We ran RPBE//r2SCAN+rVV10 on the ligand transfer F* + Ga(CH3)3 → CH3* + GaF(CH3)2, which hands CH3 to a top In atom (originally bonded to 6 F) on InF3(01-12) slab (surface area of 1.17 nm² per cell) (remark: not checked against measurements) and found that its reaction energy (from the separated reactants to the separated products) is 0.06 eV, its reaction energy (from the separated reactants to the adsorbed products, before desorption) is -0.22 eV and its desorption energy of the gaseous product is 0.28 eV. When the reaction Al-N + CH3OH → Al-OCH3 + H-N of one molecule with one Al-N bond in amorphous AlN (at one 1.9 Å bond picked for a low transition state, with the attacked Al bonded to 4 N, and the leaving N to 5 Al at angles of 85°, 96°, 104° and 133° to the bond) is calculated with PBE0-D3(BJ) on r2SCAN+rVV10 geometries (remark: the same calculation in r2SCAN+rVV10 missed its lab check on reaction energies; a learned potential made the glass; other bonds change too; the search is unsure in glasses with a metal; the attacked bond doesn't fully break), the reaction energy (from the free gas and the empty glass, negative if favourable) is 2.28 eV. When N2H4* → NH2NH* + H* on Mo(110) precovered with 12.5 CO/nm² (in-plane cell area 1.12 nm²) is calculated with optB88-vdW//rev-vdW-DF2 (remark: not checked against measurements), the reaction energy (each species adsorbed separately) is -0.47 eV. We ran HSE06-D3(BJ)//r2SCAN+rVV10 on the reaction BCl* → B* + Cl* (decomposition of an adsorbed fragment; the group's Cl moves to a surface Ge atom that is bonded to its site) bridging neighbouring atoms of two dimers in one row (Ge and Ge) on otherwise clean Ge(001)-2×1 (2.56 nm² cell) (remark: not checked against measurements; the reference surface relaxed to a lower form; the surface rearranged as it relaxed) and found that its reaction energy is 0.69 eV. When the step NH3* + O* → NH2* + OH* on Rh(111) with a preadsorbed O coverage of 9.9 nm⁻² (in-plane cell area 1.01 nm²) is calculated with rev-vdW-DF2 (remark: not checked against measurements; the layer rearranges into a higher form than its reference, and a lower one may exist; the search may have missed a lower arrangement of the layer), the reaction energy (each species adsorbed separately) is 0.84 eV. We ran RPBE//rev-vdW-DF2 on the reaction H2* → 2 H* on Al-terminated γ-TiAl(110) precovered with 8.8 H per nm² (in-plane cell area 1.37 nm²) (remark: not checked against measurements) and found that its reaction energy (each species adsorbed separately) is -0.21 eV. When the elementary step *MoCl5 → *MoCl4 + *Cl on tetragonal-phase MoSi2(110) with mixed Mo/Si termination is calculated with RPBE//rev-vdW-DF2 (remark: this method puts whole depositions too far uphill), the reaction energy (each species adsorbed separately) is -0.53 eV. When the reaction RuCl2* → RuCl* + Cl* on Al/Ru-terminated RuAl(110) is calculated with optB88-vdW//rev-vdW-DF2 (remark: this method puts whole depositions too far uphill), the reaction energy (each species adsorbed separately) is -0.25 eV. When SiH3CH3* ⟶ SiH2CH3* + H* on a 20.2 nm⁻² Rh-precovered, Si-terminated RhSi(011) surface (MnP type, b < a < c) (in-plane cell area 1.58 nm²) is calculated with r2SCAN+rVV10//rev-vdW-DF2 (remark: not checked against measurements; it may split as it lands), the reaction energy (each species adsorbed separately) is -2.32 eV. We ran r2SCAN+rVV10//rev-vdW-DF2 on the reaction AlH(N(CH3)2)* → AlH* + N(CH3)2* on Al-terminated D023-ZrAl3(110) (remark: this method puts whole depositions too far uphill) and found that its reaction energy (each species adsorbed separately) is -0.15 eV. We ran RPBE//rev-vdW-DF2 on the reaction CH3CH* → CH3C* + H* on Ir(100) (remark: not checked against measurements) and found that its reaction energy (each species adsorbed separately) is -0.74 eV. When the elementary step *AlH2(N(CH3)3) → *AlH2 + *N(CH3)3 on the Al termination of Ni2Al3(10-11) is calculated with RPBE//rev-vdW-DF2 (remark: this method puts whole depositions too far uphill), the reaction energy (each species adsorbed separately) is 0.09 eV. We ran r2SCAN+rVV10//rev-vdW-DF2 on the reaction TaH3(NH3)Cp2* → TaH3Cp2* + NH3* on N-terminated ε-TaN(10-11) (remark: this method puts whole depositions too far uphill; an adsorbate's ring lies on the surface, and has nearly left its metal) and found that its reaction energy (each species adsorbed separately) is -1.65 eV. When the reaction [CH3][N]1[SiH]2[N]([CH3])[C]12[CH3]* → cyclo[C(CH3)(NCH3)N(CH3)SiH]* on Co(0001) is calculated with optB88-vdW//rev-vdW-DF2 (remark: not checked against measurements), the reaction energy (each species adsorbed separately) is 0.98 eV. We ran RPBE//rev-vdW-DF2 on the reaction Si2H6* → 2 SiH3* on Si-terminated CoSi2(111) precovered with 2.7 (Cp) per nm² (in-plane cell area 1.49 nm²) (remark: not checked against measurements; the search may have missed a lower arrangement of the layer) and found that its reaction energy (each species adsorbed separately) is -0.53 eV. When the reaction C2H5* → C2H4* + H* on Al-terminated NiAl(100) is calculated with rev-vdW-DF2 (remark: not checked against measurements), the reaction energy (each species adsorbed separately) is -0.39 eV.